First-principles data

crystal & space group & method & remark & formation energy per atom [eV atom⁻¹] & measured \\
\hline
Ta2Al & P-62m & DFT-r2SCAN & - & -0.07 & Ta2Al (P42/mnm): formation enthalpy = -34.2 kJ/mol (298 K, Knudsen effusion mass spectrometry) \\
Ag₂HgPbS₂Se₂ & Fmm2, no. 42 & DFT-HSE06 & doubtful: it includes the strain energy of another functional's geometry & -0.19 & - \\
half-Heusler ErPdSb & - & DFT-PBEsol & - & -1.05 & - \\
CdHg₂Te₃ & P3m1, no. 156 & PET-OMAD-S (machine-learned potential) & - & -0.21 & - \\
NaICl & P1 & DFT-PBEsol & - & -1.16 & - \\
LaAg₄Al₂ & I4/mmm, no. 139 & DFT-PBEsol & - & -0.29 & - \\
BAl₃SbAs₃ & P3m1, no. 156 & DFT-HSE06 & - & -0.16 & - \\
L12-ordered Au₃Cu & - & DFT-r2SCAN & - & -0.02 & Au3Cu (phase not stated): formation enthalpy = -16.1 kJ/mol (298 K) \\
GaBP₂ & P4̄m2, no. 115 & DFT-r2SCAN & - & -0.27 & - \\
Rb₃VSe₄ & I4̄3m, no. 217 & DFT-HSE06 & - & -1.13 & - \\
PtPd₂NiGe₂ & P4̄m2, no. 115 & MS2 & doubtful: it includes the strain energy of another functional's geometry & -0.50 & - \\
Au₂CuPS₄ & I4̄, no. 82 & r2SCAN+D3(BJ) & - & -0.16 & - \\
Cu₃MoN₄ & Pmn2₁, no. 31 & PET-OMat-S (machine-learned potential) & - & 0.29 & - \\
MgGeO3 & R32 & DFT (LDA) & - & -2.51 & MgGeO3 (phase not stated): formation enthalpy = -1208.3 kJ/mol (298 K) \\
Mg₄SnTe₅ & Immm, no. 71 & r2SCAN+rVV10 & doubtful: it includes the strain energy of another functional's geometry & -0.82 & - \\
Cs₂MoOI₅ & I4mm, no. 107 & DFT-PBEsol & not the ground state & -1.24 & - \\